Calculated properties

[DFT (LDA)] Tl3NbS4 (I-43m), Hg substituting for Tl, 8.33% Hg (remark: doubtful): net spin moment of the cell = 0.000 μB, largest spin moment on one atom = 0.000 μB